Formula & Functional & Remark & Result \\
\hline
Cl on S's site in free-standing monolayer WS2 (2H) under 4% biaxial tension & HSE06 & - & most stable charge with Fermi level in mid gap 1 e; highest stable charge 1 e; lowest stable charge 0.00 e \\
substitutional Ag on the S site in freestanding 2H-MoS2 monolayer & dielectric-dependent range-separated hybrid r2SCAN & - & most stable charge with Fermi level in mid gap 0.00 e; highest stable charge 1 e; lowest stable charge -1 e \\
an adatom of Al on free-standing monolayer 1T-ZrSe2 & r2SCAN+rVV10 & a further charge may be stable & most stable charge with Fermi level in mid gap 1 e \\
substitutional Cr on the W site in freestanding 2H-WSe2 monolayer & rev-vdW-DF2 & - & most stable charge with Fermi level in mid gap 0.00 e \\
S_Pt in free-standing monolayer 1T-PtS2 & rev-vdW-DF2 & - & most stable charge with Fermi level in mid gap 0.00 e \\
Ni_Pt in free-standing monolayer 1T-PtSe2 & r2SCAN+rVV10 & - & most stable charge with Fermi level in mid gap 0.00 e \\
substitutional Nb on the Mo site in freestanding 2H-MoSe2 monolayer & HSE06 & - & most stable charge with Fermi level in mid gap -1 e; highest stable charge 0.00 e; lowest stable charge -1 e \\
Zn_Ge in free-standing puckered monolayer GeS & rev-vdW-DF2 & - & most stable charge with Fermi level in mid gap 0.00 e \\
freestanding 1T-SnS2 monolayer with one Sn vacancy & r2SCAN+rVV10 & a further charge may be stable & most stable charge with Fermi level in mid gap 0.00 e \\
Mo on Si's site in free-standing monolayer MoSi2N4 & dielectric-dependent range-separated hybrid r2SCAN & - & most stable charge with Fermi level in mid gap 0.00 e; highest stable charge 1 e; lowest stable charge -1 e \\
vacancy of B in free-standing monolayer h-BN & r2SCAN+rVV10 & - & most stable charge with Fermi level in mid gap -1 e \\
substitutional defect Cu_In in an unsupported InSe sheet one monolayer thick & HSE06 & a charge is only barely stable & most stable charge with Fermi level in mid gap 0.00 e; highest stable charge 1 e; lowest stable charge -1 e \\